formula; symmetry; functional; remark; result
CaAuGa3; I4mm; PET-OMat-S (machine-learned potential); -; "elastic modulus C44 23.05 GPa; Poisson's ratio (Voigt–Reuss–Hill average) 0.366; isotropic aggregate V_P 3.308 km s⁻¹; transverse elastic wave velocity in the polycrystal 1.522 km s⁻¹; Debye temperature Θ_D from the average sound velocity 186.4 K"
Cs4Ag2AsBi; Amm2; MACE-MPA-0+D3(BJ) (machine-learned potential); without LO-TO splitting; highest optical phonon frequency at Γ 202 1/cm
In3AlNAs3; R3m; r2SCAN meta-GGA; -; "a-axis length 4.037 Å; c 40.33 Å; volumetric mass density 5.340 g cm⁻³; average nearest-neighbor distance 2.425 Å"
Ta4AlGe; I422; PET-OMAD-S (machine-learned potential); -; lowest zone-center optical phonon frequency (negative if imaginary) 92.03 1/cm